Relaxed structures from a DFT study of Bi on Si's site next to C on Si's site in Si (Fd-3m)

They can include metastable forms and reference structures, such as a clean host or a free molecule. Learned potentials proposed many of the starting structures, and made any amorphous part.

A periodic cell (BiCSi254, charge +1), relaxed in DD-r2SCAN (8.5% exact exchange):
256
Lattice="-10.8755 10.8755 10.8755 10.8755 -10.8755 10.8755 10.8755 10.8755 -10.8755" pbc="T T T"
Si 9.543 9.517 -9.483
Si 8.154 10.877 -8.155
Si 10.922 8.162 -8.104
Si 9.525 6.804 -6.786
Si 6.796 9.518 -6.793
Si 9.509 12.236 -6.798
Si 5.436 5.436 -5.437
Si 10.903 5.466 -5.431
Si 8.156 8.158 -5.434
Si 10.868 10.877 -5.438
Si 8.154 13.594 -5.439
Si 5.437 16.312 -5.437
Si 9.532 4.095 -4.076
Si 14.948 4.08 -4.073
Si 6.794 6.797 -4.078
Si 12.265 6.828 -4.052
Si 9.517 9.511 -4.073
Si 6.796 12.231 -4.08
Si 4.078 14.953 -4.076
Si 5.435 2.718 -2.72
Si 16.309 2.719 -2.72
Si 2.716 5.437 -2.718
Si 8.153 5.436 -2.718
Si 13.581 5.426 -2.706
Si 10.863 8.144 -2.706
Si 5.436 8.158 -2.72
Si 2.72 10.878 -2.71
Si 8.156 10.872 -2.72
Si 5.436 13.588 -2.721
Si 2.718 16.312 -2.717
Si 14.953 1.358 -1.359
Si 6.792 4.076 -1.36
Si 12.225 4.067 -1.35
Si 4.074 6.799 -1.361
Si 9.504 6.789 -1.35
Si 1.358 9.517 -1.357
Si 6.794 9.516 -1.359
Si 6.801 14.939 -1.367
Si 4.077 12.245 -1.346
Si 1.362 14.959 -1.349
Si 10.878 0.001 -0.003
Si 16.312 0 0.002
Si 2.709 2.718 -0.005
Si 8.155 2.719 -0.001
Si 13.593 2.716 0.003
Si 19.022 2.726 -0.005
Si 5.437 5.441 -0.003
Si 10.869 5.433 0.006
Si 13.581 8.144 0.012
Si 2.716 8.156 0.001
Si 8.153 8.157 0.003
Si 0.013 10.874 0.02
Si 5.436 10.876 0.002
Si 2.72 13.611 0.023
Si 8.163 13.585 -0.006
Si 0.004 16.318 0.013
Si 5.435 16.294 -0.013
Si 2.716 19.03 0.001
Si 1.326 1.364 1.336
Si 6.79 1.353 1.349
Si 14.95 4.096 1.343
Si 9.532 9.514 1.343
Si 14.954 -1.361 1.361
Si 12.235 1.356 1.363
Si 17.67 1.363 1.357
Si 4.065 4.086 1.352
Si 9.511 4.074 1.364
Si 1.348 6.801 1.355
Si 6.792 6.798 1.363
Si 12.225 6.789 1.371
Si 4.076 9.517 1.361
Si 1.366 12.24 1.375
Si 6.799 12.234 1.357
Si -1.355 14.959 1.37
Si 4.078 14.981 1.392
Si 1.365 17.68 1.377
Si 16.311 -2.716 2.726
Si 2.666 -0.017 2.684
Si 8.17 0.015 2.705
Si 13.595 -0.002 2.72
Si -0.015 2.723 2.715
Si 5.451 2.734 2.705
Si 10.876 2.719 2.72
Si 16.311 2.73 2.708
Si 2.709 5.443 2.72
Si 8.155 5.439 2.72
Si 13.593 5.436 2.722
Si -0.024 8.159 2.702
Si 5.435 8.158 2.72
Si 10.872 8.157 2.722
Si -2.721 10.877 2.721
Si 2.721 10.875 2.726
Si 8.167 10.874 2.708
Si 0.005 13.602 2.728
Si 5.438 13.593 2.72
Si -2.713 16.319 2.728
Si 2.723 16.361 2.771
Si 6.908 -1.517 3.966
Si 3.92 1.472 3.967
Si 12.239 -1.366 4.078
Si 9.526 1.353 4.085
Si 14.954 1.366 4.072
Si 1.326 4.102 4.074
Si 6.79 4.09 4.085
Si 12.235 4.076 4.082
Si -1.376 6.805 4.074
Si 4.071 6.802 4.078
Si 9.512 6.798 4.082
Si 1.345 9.515 4.069
Si 6.803 9.517 4.073
Si -1.358 12.238 4.08
Si 4.079 12.235 4.082
Si 6.797 14.948 4.078
Si -4.076 14.956 4.08
Si 1.365 14.964 4.089
Si 4.079 -4.014 4.168
Si 1.422 -1.358 4.168
Si 13.596 -2.727 5.435
Si 10.885 -0.004 5.443
Si 16.311 0.003 5.435
Si 8.17 2.734 5.423
Si 13.595 2.718 5.44
Si 5.432 5.449 5.443
Si 10.878 5.441 5.438
Si -0.02 5.452 5.44
Si -2.727 8.16 5.439
Si 2.71 8.16 5.435
Si 8.155 8.158 5.44
Si -5.435 10.879 5.44
Si -0.003 10.875 5.438
Si 5.44 10.874 5.435
Si 10.873 10.876 5.439
Si -2.709 13.606 5.44
Si 2.719 13.595 5.442
Si 8.155 13.593 5.437
Si 5.438 16.307 5.437
Si 8.191 -2.771 5.455
Si 2.666 2.754 5.455
Bi 5.307 -0.13 5.568
Si 2.858 -2.579 5.665
Si 9.482 -6.77 6.797
Si 14.951 -6.798 6.797
Si 12.234 -4.081 6.797
Si 6.706 -4.014 6.796
Si 9.519 -1.358 6.796
Si 14.952 -1.358 6.796
Si 1.422 1.27 6.796
Si 12.239 1.361 6.804
Si -1.333 4.046 6.796
Si 4.079 4.083 6.796
Si 9.523 4.086 6.81
Si -4.07 6.784 6.798
Si 1.356 6.797 6.796
Si 6.797 6.802 6.804
Si 12.236 6.799 6.8
Si -6.796 9.518 6.798
Si -1.361 9.514 6.797
Si 4.079 9.516 6.796
Si 9.514 9.517 6.799
Si -4.073 12.241 6.797
Si 1.358 12.233 6.798
Si 6.793 12.235 6.796
C 3.933 -1.504 6.942
Si 6.908 1.472 6.955
Si 5.209 -2.578 8.017
Si 2.858 -0.227 8.017
Si 10.852 -8.14 8.154
Si 8.104 -5.39 8.152
Si 10.874 -2.72 8.159
Si 8.191 -0.016 8.209
Si 0.047 2.667 8.152
Si 10.88 2.719 8.166
Si 5.42 2.754 8.209
Si -2.703 5.415 8.154
Si 2.716 5.437 8.159
Si 8.155 5.443 8.166
Si -5.436 8.149 8.154
Si -0.002 8.155 8.157
Si 5.439 8.16 8.165
Si 10.874 8.157 8.158
Si -2.721 10.874 8.156
Si 2.719 10.875 8.156
Si 8.149 10.875 8.154
Si -0.003 13.592 8.157
Si 6.786 -6.787 9.51
Si 12.223 -6.792 9.513
Si 9.498 -4.071 9.509
Si 4.051 -4.047 9.486
Si 1.389 -1.386 9.486
Si 6.706 -1.358 9.452
Si -1.351 1.349 9.51
Si 4.079 1.27 9.452
Si 9.539 1.364 9.549
Si 1.366 4.062 9.509
Si 6.801 4.102 9.549
Si -6.797 6.795 9.516
Si -1.355 6.787 9.513
Si 4.079 6.797 9.519
Si 9.52 6.801 9.527
Si -4.078 9.51 9.512
Si 1.36 9.513 9.515
Si 6.806 9.516 9.53
Si -6.804 12.236 9.512
Si -1.363 12.231 9.516
Si 9.5 12.24 9.509
Si 5.43 -5.409 10.847
Si 8.104 -2.713 10.828
Si 0.027 -0.006 10.847
Si 2.723 2.667 10.828
Si 10.862 -5.433 10.871
Si 5.438 0.001 10.883
Si 8.159 2.723 10.89
Si 0.004 5.425 10.871
Si 5.435 5.452 10.895
Si -2.72 8.148 10.87
Si 2.718 8.155 10.877
Si 8.173 8.159 10.899
Si -5.443 10.871 10.865
Si 10.855 10.874 10.862
Si 9.505 -6.792 12.23
Si 6.786 -4.072 12.226
Si 4.072 -1.364 12.234
Si 9.482 -1.358 12.208
Si 1.365 1.349 12.226
Si 6.797 1.361 12.241
Si 4.078 4.046 12.208
Si -1.355 4.068 12.23
Si -4.074 6.765 12.211
Si 1.362 6.787 12.23
Si -6.797 9.517 12.231
Si -1.353 9.504 12.228
Si 6.801 6.805 12.251
Si 8.147 -5.432 13.587
Si 5.433 -2.717 13.595
Si 2.719 -0.003 13.595
Si 0.005 2.71 13.587
Si 5.438 2.718 13.596
Si -2.716 5.424 13.591
Si 2.72 5.415 13.578
Si -5.455 8.105 13.559
Si 0.004 8.148 13.595
Si 1.366 4.063 14.949
Si -1.337 6.765 14.949
Si 4.077 6.784 14.945
Si 6.795 -6.795 14.951
Si 4.077 -4.079 14.956
Si 1.358 -1.36 14.956
Si 6.793 -1.357 14.955
Si -1.358 1.358 14.951
Si 4.079 1.356 14.955
Si 2.719 -2.718 16.314
Si 2.721 2.712 16.315
Si 0.013 5.419 16.315
Si 1.345 1.369 17.674
Si 2.71 0.003 19.03
Si 1.356 -1.358 20.392

A periodic cell (BiCSi254, net moment 1 μB), relaxed in DD-r2SCAN (8.5% exact exchange):
256
Lattice="-10.8755 10.8755 10.8755 10.8755 -10.8755 10.8755 10.8755 10.8755 -10.8755" pbc="T T T"
Si 8.151 10.878 -8.153
Si 6.796 9.516 -6.79
Si 12.108 9.39 -6.705
Si 5.436 5.437 -5.433
Si 10.874 5.437 -5.43
Si 13.595 8.144 -5.41
Si 8.155 8.156 -5.43
Si 5.436 10.871 -5.429
Si 10.862 10.877 -5.41
Si 4.076 4.079 -4.074
Si 9.511 4.077 -4.068
Si 14.951 4.083 -4.077
Si 6.795 6.793 -4.068
Si 12.236 6.786 -4.057
Si 4.08 9.504 -4.064
Si 9.504 9.518 -4.057
Si 6.8 12.234 -4.077
Si 5.434 2.716 -2.712
Si 10.854 2.717 -2.693
Si 16.311 2.723 -2.719
Si 8.149 5.431 -2.704
Si 13.592 5.431 -2.705
Si 5.434 8.136 -2.693
Si 10.873 8.155 -2.71
Si 2.719 10.874 -2.716
Si 8.148 10.874 -2.705
Si 5.441 13.594 -2.719
Si 4.074 1.356 -1.351
Si 14.952 1.363 -1.358
Si 9.512 6.794 -1.352
Si 4.08 12.234 -1.358
Si 1.365 14.95 -1.358
Si 4.082 17.649 -1.382
Si 9.481 1.36 -1.322
Si 6.787 4.069 -1.339
Si 12.23 4.074 -1.348
Si 4.078 6.763 -1.322
Si 6.792 9.512 -1.348
Si 10.872 -0.001 0.002
Si 16.312 0.005 0.003
Si 2.72 2.746 -0.012
Si 13.593 2.718 0.006
Si 10.866 5.431 0.007
Si 8.149 8.148 0.008
Si 2.717 8.154 0.002
Si 5.436 10.875 0.006
Si 2.722 13.594 0.003
Si 2.698 18.992 -0.039
Si 8.096 2.707 0.062
Si 5.425 5.378 0.062
Si 1.233 1.451 1.234
Si 14.955 4.092 1.348
Si 6.81 12.237 1.348
Si 9.516 -1.358 1.361
Si 14.953 -1.361 1.359
Si 12.233 1.358 1.362
Si 17.671 1.366 1.36
Si 9.503 4.072 1.369
Si 1.36 6.798 1.362
Si 6.79 6.785 1.369
Si 12.232 6.795 1.359
Si 4.076 9.515 1.362
Si 9.513 9.514 1.359
Si 1.357 12.235 1.359
Si -1.36 14.95 1.366
Si 4.084 14.954 1.36
Si 1.356 17.656 1.358
Si 6.713 1.361 1.467
Si 4.079 3.995 1.467
Si 10.872 -2.717 2.719
Si 16.312 -2.716 2.724
Si 8.156 0.002 2.721
Si 13.594 -0.002 2.717
Si -0.014 2.747 2.721
Si 10.873 2.718 2.722
Si 16.312 2.727 2.715
Si 2.72 5.438 2.721
Si 8.149 5.431 2.727
Si 13.595 5.44 2.718
Si 0.001 8.154 2.719
Si 5.435 8.155 2.722
Si 10.873 8.155 2.719
Si -2.718 10.874 2.721
Si 2.716 10.876 2.717
Si 8.158 10.877 2.718
Si 0.002 13.594 2.724
Si 5.445 13.594 2.715
Si 2.721 16.309 2.722
Si -0.041 18.992 2.7
Bi 2.863 0.145 2.864
Si 5.333 2.615 3.001
Si 4.074 -4.07 4.075
Si 14.952 -4.078 4.082
Si 9.481 -4.041 4.08
Si 12.233 -1.357 4.078
Si 6.713 -1.253 4.081
Si -1.353 1.356 4.075
Si 9.512 1.366 4.085
Si 14.956 1.355 4.075
Si 1.465 3.995 4.081
Si -4.075 4.079 4.077
Si 6.801 4.083 4.111
Si 12.237 4.077 4.076
Si -1.323 6.763 4.08
Si 4.084 6.794 4.085
Si 9.513 6.795 4.08
Si -4.065 9.504 4.081
Si 1.361 9.516 4.078
Si 6.795 9.519 4.076
Si 12.233 9.515 4.079
Si -1.36 12.234 4.082
Si 4.073 12.238 4.075
Si 1.358 14.954 4.085
Si -1.384 17.649 4.083
C 4.383 1.665 4.385
Si 5.333 0.282 5.334
Si 3 2.615 5.334
Si 5.434 -5.431 5.435
Si 10.854 -5.413 5.436
Si 8.096 -2.657 5.427
Si 13.593 -2.714 5.438
Si 10.873 0.002 5.437
Si -2.713 2.716 5.435
Si 13.594 2.712 5.431
Si -5.435 5.437 5.437
Si 0.061 5.378 5.427
Si 10.882 5.442 5.436
Si -2.695 8.136 5.436
Si 2.72 8.155 5.437
Si 8.16 8.164 5.436
Si -5.431 10.871 5.438
Si 0.004 10.875 5.438
Si 5.43 10.877 5.431
Si -2.721 13.594 5.442
Si 2.714 13.594 5.447
Si 8.177 2.739 5.459
Si 5.457 5.459 5.459
Si 4.079 -1.253 6.714
Si 1.465 1.361 6.714
Si 9.511 -6.787 6.796
Si 6.787 -4.058 6.788
Si 12.23 -4.067 6.793
Si 9.503 -1.351 6.792
Si 6.801 1.391 6.802
Si 12.236 1.357 6.797
Si -1.34 4.069 6.788
Si 4.109 4.083 6.802
Si 9.535 4.09 6.81
Si 14.956 4.067 6.787
Si -4.069 6.793 6.796
Si 1.367 6.785 6.792
Si 6.808 6.817 6.81
Si 12.24 6.798 6.794
Si -6.792 9.516 6.797
Si -1.349 9.512 6.793
Si 4.074 9.519 6.797
Si 9.516 9.522 6.794
Si -4.078 12.234 6.802
Si 1.347 12.237 6.812
Si 6.785 12.239 6.787
Si 13.592 -5.425 8.15
Si 5.425 -2.657 8.097
Si 0.061 2.707 8.097
Si 13.595 5.421 8.141
Si 10.872 8.154 8.149
Si -2.707 10.874 8.15
Si 8.139 10.877 8.141
Si 10.874 -8.149 8.156
Si 8.149 -5.423 8.15
Si 10.866 -2.712 8.151
Si 2.72 0.002 8.157
Si 8.149 0.008 8.151
Si 5.457 2.739 8.178
Si 10.882 2.717 8.162
Si -2.705 5.431 8.15
Si 2.726 5.431 8.151
Si 8.162 5.444 8.163
Si 0.006 8.148 8.151
Si -5.431 8.156 8.156
Si 5.435 8.165 8.162
Si -8.155 10.878 8.153
Si 2.716 10.877 8.159
Si 6.795 -6.787 9.512
Si 12.236 -6.776 9.505
Si 9.512 -4.072 9.513
Si 4.078 -4.041 9.483
Si 1.36 -1.358 9.517
Si 6.79 -1.351 9.505
Si 12.232 -1.36 9.515
Si -1.324 1.36 9.483
Si 4.084 1.366 9.513
Si 9.513 1.361 9.514
Si -4.069 4.077 9.512
Si 1.367 4.072 9.505
Si 6.808 4.091 9.537
Si -1.354 6.794 9.513
Si 4.079 6.795 9.514
Si 9.519 6.801 9.52
Si -4.058 9.518 9.505
Si 1.358 9.514 9.515
Si 6.792 9.522 9.517
Si 12.232 9.514 9.5
Si 9.492 12.239 9.493
Si 10.835 10.856 10.836
Si 8.155 -8.149 10.875
Si 5.434 -5.413 10.855
Si 10.873 -5.429 10.874
Si 2.717 -2.717 10.874
Si 8.149 -2.712 10.868
Si 0.001 -0.001 10.874
Si 5.435 0.002 10.874
Si 10.873 0 10.874
Si -2.695 2.717 10.855
Si 2.72 2.717 10.874
Si 8.16 2.717 10.884
Si -5.431 5.437 10.875
Si 0.006 5.431 10.868
Si 5.435 5.442 10.884
Si 10.872 5.429 10.874
Si -2.711 8.155 10.874
Si 2.718 8.155 10.874
Si 8.147 8.154 10.874
Si -5.411 10.877 10.864
Si -6.706 9.391 12.11
Si 9.504 -6.776 12.237
Si 6.792 -4.067 12.232
Si 4.076 -1.357 12.235
Si 9.513 -1.36 12.234
Si 1.361 1.358 12.235
Si 6.795 1.357 12.238
Si -1.349 4.074 12.231
Si 4.075 4.077 12.238
Si -4.058 6.786 12.237
Si 1.357 6.795 12.234
Si 6.792 6.798 12.242
Si 9.499 9.514 12.233
Si 8.148 -5.425 13.594
Si 5.436 -2.714 13.595
Si 2.716 -0.002 13.595
Si 0.004 2.718 13.595
Si 5.43 2.712 13.596
Si -2.707 5.43 13.594
Si 2.716 5.44 13.596
Si 8.139 5.421 13.597
Si -5.411 8.145 13.596
Si 4.081 -4.078 14.954
Si -1.36 1.363 14.954
Si 4.073 1.355 14.957
Si -4.078 4.082 14.953
Si 1.347 4.092 14.957
Si 6.785 4.067 14.958
Si 2.723 -2.716 16.313
Si 0.001 0.005 16.313
Si -2.721 2.723 16.313
Si 2.714 2.727 16.314
Si 1.358 1.366 17.673

A periodic cell (BiCSi254, charge -1), relaxed in DD-r2SCAN (8.5% exact exchange):
256
Lattice="-10.8755 10.8755 10.8755 10.8755 -10.8755 10.8755 10.8755 10.8755 -10.8755" pbc="T T T"
Si 8.156 10.878 -8.154
Si 6.799 9.516 -6.791
Si 12.101 9.383 -6.743
Si 5.435 5.435 -5.431
Si 10.872 5.44 -5.43
Si 8.157 8.154 -5.43
Si 13.586 8.16 -5.423
Si 5.439 10.87 -5.429
Si 10.878 10.868 -5.423
Si 4.076 4.077 -4.07
Si 9.51 4.078 -4.068
Si 14.951 4.086 -4.079
Si 6.796 6.792 -4.068
Si 12.239 6.795 -4.065
Si 4.081 9.503 -4.063
Si 9.513 9.521 -4.065
Si 6.804 12.233 -4.079
Si 5.431 2.713 -2.705
Si 10.851 2.717 -2.692
Si 16.31 2.725 -2.721
Si 8.147 5.429 -2.701
Si 13.591 5.436 -2.71
Si 5.435 8.133 -2.691
Si 10.875 8.157 -2.713
Si 2.72 10.873 -2.716
Si 8.154 10.873 -2.71
Si 5.443 13.592 -2.721
Si 14.952 1.364 -1.359
Si 1.364 4.091 -1.361
Si 12.231 4.077 -1.351
Si 9.514 6.796 -1.355
Si 1.358 9.513 -1.359
Si 6.795 9.513 -1.351
Si 4.082 12.234 -1.359
Si 1.366 14.948 -1.36
Si 4.077 17.64 -1.391
Si 4.072 1.354 -1.341
Si 9.477 1.364 -1.317
Si 6.785 4.068 -1.334
Si 4.082 6.759 -1.317
Si 2.696 18.978 -0.054
Si 10.869 0 0.004
Si 16.312 0.006 0.004
Si 2.71 2.733 0.003
Si 13.593 2.72 0.005
Si -0.001 5.443 0.001
Si 10.866 5.431 0.006
Si 8.149 8.148 0.006
Si 2.718 8.151 0.004
Si 0.006 10.874 0.007
Si 5.438 10.875 0.005
Si 2.724 13.594 0.004
Si 8.087 2.703 0.072
Si 5.421 5.369 0.072
Si 1.225 1.414 1.227
Si 14.957 4.093 1.347
Si 6.811 12.239 1.347
Si 9.51 -1.354 1.366
Si 14.953 -1.356 1.364
Si 12.232 1.36 1.362
Si 17.674 1.365 1.36
Si -1.363 4.091 1.365
Si 9.502 4.074 1.368
Si 1.364 6.792 1.366
Si 6.792 6.784 1.369
Si 12.233 6.797 1.357
Si -1.361 9.513 1.359
Si 4.078 9.514 1.362
Si 9.515 9.515 1.356
Si 1.362 12.235 1.364
Si -1.361 14.948 1.367
Si 4.083 14.957 1.36
Si 1.351 17.654 1.352
Si 6.692 1.368 1.48
Si 4.086 3.974 1.48
Si 10.869 -2.716 2.719
Si 16.312 -2.716 2.726
Si 8.145 0.004 2.723
Si 13.593 0 2.72
Si 0.002 2.733 2.712
Si 10.87 2.717 2.722
Si 16.314 2.727 2.714
Si 2.722 5.427 2.723
Si 8.166 5.448 2.73
Si 13.595 5.44 2.717
Si 0.002 8.151 2.719
Si 5.435 8.152 2.722
Si 10.881 8.163 2.718
Si -2.717 10.873 2.721
Si 2.718 10.875 2.72
Si 8.158 10.877 2.717
Si 0.002 13.594 2.726
Si 5.445 13.596 2.714
Si 2.72 16.314 2.722
Si -0.055 18.978 2.698
Bi 2.871 0.153 2.872
Si 5.349 2.631 3.054
Si 4.072 -4.06 4.073
Si 14.952 -4.078 4.083
Si 9.477 -4.037 4.083
Si 12.232 -1.357 4.079
Si 6.692 -1.239 4.087
Si -1.342 1.354 4.073
Si 9.508 1.367 4.087
Si 14.957 1.355 4.074
Si 1.479 3.974 4.087
Si -4.071 4.078 4.077
Si 6.82 4.102 4.11
Si 12.236 4.077 4.074
Si -1.319 6.759 4.083
Si 4.085 6.79 4.086
Si 9.525 6.807 4.079
Si -4.065 9.503 4.083
Si 1.361 9.514 4.079
Si 6.795 9.518 4.074
Si -1.36 12.234 4.083
Si 4.073 12.239 4.074
Si 1.358 14.957 4.085
Si -1.393 17.641 4.079
C 4.513 1.795 4.515
Si 5.348 0.334 5.35
Si 3.052 2.63 5.35
Si 5.431 -5.424 5.432
Si 10.851 -5.411 5.436
Si 13.593 -2.715 5.439
Si 8.087 -2.648 5.422
Si 10.87 0.002 5.437
Si -2.707 2.713 5.432
Si 13.594 2.709 5.428
Si -5.433 5.435 5.436
Si 0.071 5.369 5.422
Si 10.885 5.443 5.435
Si -2.693 8.133 5.436
Si 2.72 8.152 5.437
Si 8.161 8.167 5.435
Si -5.431 10.87 5.44
Si 0.003 10.875 5.439
Si 5.427 10.876 5.429
Si -2.723 13.592 5.444
Si 2.713 13.596 5.446
Si 8.177 2.743 5.462
Si 5.461 5.459 5.462
Si 4.086 -1.239 6.694
Si 1.479 1.368 6.694
Si 9.51 -6.787 6.797
Si 6.785 -4.053 6.787
Si 12.231 -4.07 6.797
Si 9.502 -1.351 6.794
Si 6.82 1.39 6.821
Si 12.236 1.355 6.796
Si -1.335 4.067 6.787
Si 4.108 4.102 6.821
Si 9.538 4.09 6.81
Si 14.957 4.062 6.781
Si -4.069 6.792 6.797
Si 1.367 6.784 6.794
Si 6.808 6.82 6.81
Si 12.242 6.796 6.792
Si -6.792 9.516 6.8
Si -1.352 9.513 6.796
Si 4.072 9.518 6.796
Si 9.514 9.524 6.792
Si -4.08 12.234 6.806
Si 1.345 12.239 6.812
Si 6.78 12.239 6.781
Si 8.147 -5.421 8.149
Si 5.421 -2.647 8.088
Si 2.722 0.004 8.147
Si 0.07 2.703 8.088
Si -2.703 5.429 8.149
Si 13.597 5.414 8.133
Si 10.871 8.153 8.145
Si 8.132 10.879 8.133
Si 10.872 -8.149 8.159
Si 13.591 -5.429 8.156
Si 10.866 -2.713 8.15
Si 8.166 0.011 8.167
Si 5.461 2.743 8.178
Si 10.885 2.716 8.163
Si 2.729 5.448 8.167
Si 8.162 5.444 8.163
Si 0.005 8.148 8.15
Si -5.431 8.155 8.159
Si 5.434 8.167 8.163
Si -8.155 10.878 8.158
Si -2.711 10.873 8.156
Si 2.715 10.878 8.16
Si 6.796 -6.787 9.512
Si 9.514 -4.074 9.515
Si 4.082 -4.036 9.478
Si 1.364 -1.354 9.511
Si 6.792 -1.351 9.503
Si -1.319 1.364 9.478
Si 4.085 1.367 9.509
Si 9.525 1.36 9.526
Si -4.069 4.078 9.512
Si 1.367 4.074 9.503
Si 6.808 4.09 9.539
Si -1.356 6.796 9.515
Si 4.078 6.807 9.526
Si 9.518 6.8 9.519
Si -4.067 9.522 9.514
Si 1.355 9.515 9.516
Si 6.79 9.524 9.516
Si 12.227 9.509 9.497
Si 9.483 12.235 9.484
Si 10.821 10.854 10.822
Si 8.157 -8.149 10.874
Si 5.435 -5.411 10.853
Si 2.718 -2.716 10.87
Si 8.149 -2.713 10.867
Si 0.002 0 10.87
Si 5.435 0.002 10.871
Si -2.693 2.717 10.853
Si 2.72 2.717 10.871
Si 8.161 2.716 10.886
Si -5.431 5.44 10.874
Si 0.005 5.431 10.867
Si 5.434 5.443 10.886
Si 10.871 5.425 10.872
Si -2.715 8.157 10.876
Si 2.717 8.163 10.883
Si 8.143 8.153 10.872
Si -5.424 10.868 10.879
Si -6.744 9.383 12.102
Si 6.795 -4.07 12.233
Si 4.078 -1.357 12.233
Si 1.361 1.36 12.233
Si 6.795 1.355 12.237
Si -1.352 4.077 12.233
Si 4.072 4.077 12.237
Si -4.067 6.795 12.241
Si 1.355 6.797 12.235
Si 6.79 6.796 12.243
Si 9.496 9.509 12.228
Si 8.154 -5.429 13.593
Si 5.438 -2.715 13.594
Si 2.718 0.001 13.594
Si 0.003 2.72 13.594
Si 5.427 2.709 13.595
Si -2.711 5.436 13.593
Si 2.715 5.44 13.597
Si 8.132 5.414 13.598
Si -5.425 8.16 13.587
Si 4.082 -4.078 14.953
Si 1.362 -1.356 14.954
Si -1.36 1.364 14.953
Si 4.073 1.355 14.958
Si -4.08 4.086 14.953
Si 1.345 4.093 14.958
Si 6.78 4.062 14.958
Si 2.724 -2.716 16.313
Si 0.002 0.006 16.314
Si -2.723 2.725 16.312
Si 2.713 2.727 16.315
Si 1.358 1.365 17.676
